harmonic transition-state theory on r2SCAN+rVV10//rev-vdW-DF2 gives the reaction Ti(Cp)* → Ti(cyclo[CCHCHCHCH])* + H* on N/Ti-terminated TiN(100) (remark: the same calculation in rev-vdW-DF2 missed its lab check on barriers) a base-10 logarithm of the forward reaction rate constant in s⁻¹ at 200 °C of -1.7, a base-10 logarithm of the forward reaction rate constant in s⁻¹ at 300 °C of 0.7, a base-10 logarithm of the forward reaction rate constant in s⁻¹ at 400 °C of 2.4 and a log10 of the site-normalized backward rate constant in s⁻¹ at unit coverages, 300 °C of 6.4.
harmonic transition-state theory on RPBE//rev-vdW-DF2 gives the elementary step CCHC(C)CO* + * → CCHCC* + CO* on Ru(10-11) a base-10 logarithm of the forward reaction rate constant in s⁻¹ at 200 °C of 8.5, a base-10 logarithm of the forward reaction rate constant in s⁻¹ at 300 °C of 9.4, a base-10 logarithm of the forward reaction rate constant in s⁻¹ at 400 °C of 10.1 and a log10 of the site-normalized backward rate constant in s⁻¹ at unit coverages, 300 °C of 3.0.
harmonic transition-state theory on rev-vdW-DF2 predicts that CH2NH* → CH2N* + H* on the Mo/Si-terminated (110) surface of tetragonal MoSi2 (remark: this method missed its lab check on barriers) has a base-10 logarithm of the forward reaction rate constant in s⁻¹ at 200 °C of 0.0, a base-10 logarithm of the forward reaction rate constant in s⁻¹ at 300 °C of 2.4, a base-10 logarithm of the forward reaction rate constant in s⁻¹ at 400 °C of 4.1, a log10 of the site-normalized backward rate constant in s⁻¹ at unit coverages, 300 °C of 0.1 and a log10 of the reactive sticking coefficient at 300 °C of 0.0.
harmonic transition-state theory on optB88-vdW//rev-vdW-DF2 predicts that the dissociation of Ir(CH3CH(CH2)CH3)F5* into IrF5* and CH3CH(CH2)CH3* on Al/Ir-terminated IrAl(110) (remark: the same calculation in rev-vdW-DF2 missed its lab check on barriers; a bond is so stretched that an adsorbate may be little more than its pieces; the barrier may be far too high, as the path may not begin at the reactant's lowest pose; only an estimate, as no saddle converged) has a base-10 logarithm of the forward reaction rate constant in s⁻¹ at 200 °C of 7.4, a base-10 logarithm of the forward reaction rate constant in s⁻¹ at 300 °C of 8.2 and a base-10 logarithm of the forward reaction rate constant in s⁻¹ at 400 °C of 8.9.
harmonic transition-state theory on r2SCAN+rVV10//rev-vdW-DF2 predicts that the reaction CH2C(O)CHC(C)O* + O* → CH2C(O)CC(C)O* + OH* on Mo(321) (remark: the same calculation in rev-vdW-DF2 missed its lab check on barriers) has a log10 of the forward rate constant in site⁻¹ s⁻¹ at 200 °C and unit coverages of -4.0, a log10 of the forward rate constant in site⁻¹ s⁻¹ at 300 °C and unit coverages of -0.9, a log10 of the forward rate constant in site⁻¹ s⁻¹ at 400 °C and unit coverages of 1.2 and a log10 of the site-normalized backward rate constant in s⁻¹ at unit coverages, 300 °C of 5.0.
harmonic transition-state theory on optB88-vdW//rev-vdW-DF2 predicts that the reaction AlF3* → AlF2* + F* on Rh(111) (remark: the same calculation in rev-vdW-DF2 missed its lab check on barriers) has a base-10 logarithm of the forward reaction rate constant in s⁻¹ at 200 °C of 0.7, a base-10 logarithm of the forward reaction rate constant in s⁻¹ at 300 °C of 2.9, a base-10 logarithm of the forward reaction rate constant in s⁻¹ at 400 °C of 4.4, a log10 of the site-normalized backward rate constant in s⁻¹ at unit coverages, 300 °C of 11.8 and a log10 of the reactive sticking coefficient at 300 °C of -2.0.
harmonic transition-state theory on optB88-vdW//rev-vdW-DF2 predicts that CH3NH2(a) → CH3(a) + NH2(a) at the Si-terminated NbSi2(10-12) surface (remark: the same calculation in rev-vdW-DF2 missed its lab check on barriers; the surface itself rearranges) has a base-10 logarithm of the forward reaction rate constant in s⁻¹ at 200 °C of -1.6, a base-10 logarithm of the forward reaction rate constant in s⁻¹ at 300 °C of 1.2 and a base-10 logarithm of the forward reaction rate constant in s⁻¹ at 400 °C of 3.2.
harmonic transition-state theory on rev-vdW-DF2 gives the dissociation of Ta(N(CH3)2)* into Ta* and N(CH3)2* on Si-terminated TaSi2(10-12) (remark: this method missed its lab check on barriers; the surface itself rearranges) a base-10 logarithm of the forward reaction rate constant in s⁻¹ at 200 °C of -1.5, a base-10 logarithm of the forward reaction rate constant in s⁻¹ at 300 °C of 0.8, a base-10 logarithm of the forward reaction rate constant in s⁻¹ at 400 °C of 2.4 and a log10 of the site-normalized backward rate constant in s⁻¹ at unit coverages, 300 °C of 8.5.
harmonic transition-state theory on rev-vdW-DF2 predicts that bond scission in SiBrI* yielding SiBr* + I* on Si-terminated TiSi(210) (axes chosen so that b < c < a) (remark: this method missed its lab check on barriers) has a base-10 logarithm of the forward reaction rate constant in s⁻¹ at 200 °C of 11.2, a base-10 logarithm of the forward reaction rate constant in s⁻¹ at 300 °C of 11.5, a base-10 logarithm of the forward reaction rate constant in s⁻¹ at 400 °C of 11.6 and a log10 of the site-normalized backward rate constant in s⁻¹ at unit coverages, 300 °C of 12.5.
harmonic transition-state theory on RPBE//rev-vdW-DF2 gives the decomposition of chemisorbed or physisorbed CH3NH2 to surface-bound CH3NH and H on Al/Sc-terminated Al3Sc(111) a base-10 logarithm of the forward reaction rate constant in s⁻¹ at 200 °C of 2.0, a base-10 logarithm of the forward reaction rate constant in s⁻¹ at 300 °C of 4.0, a base-10 logarithm of the forward reaction rate constant in s⁻¹ at 400 °C of 5.4, a log10 of the site-normalized backward rate constant in s⁻¹ at unit coverages, 300 °C of 2.6 and a log10 of the reactive sticking coefficient at 300 °C of -7.2.
harmonic transition-state theory on rev-vdW-DF2 gives the reaction Ta(NH)F2* → TaNF2* + H* on N-terminated ε-TaN(10-11) (remark: this method missed its lab check on barriers) a base-10 logarithm of the forward reaction rate constant in s⁻¹ at 200 °C of 5.7, a base-10 logarithm of the forward reaction rate constant in s⁻¹ at 300 °C of 7.0, a base-10 logarithm of the forward reaction rate constant in s⁻¹ at 400 °C of 7.9 and a log10 of the site-normalized backward rate constant in s⁻¹ at unit coverages, 300 °C of -1.1.
harmonic transition-state theory on rev-vdW-DF2 predicts that the elementary step *PF → *F + *P on the Co/Si-terminated (100) surface of CoSi (remark: this method missed its lab check on barriers) has a base-10 logarithm of the forward reaction rate constant in s⁻¹ at 200 °C of 10.3, a base-10 logarithm of the forward reaction rate constant in s⁻¹ at 300 °C of 10.7, a base-10 logarithm of the forward reaction rate constant in s⁻¹ at 400 °C of 11.0 and a log10 of the site-normalized backward rate constant in s⁻¹ at unit coverages, 300 °C of 1.6.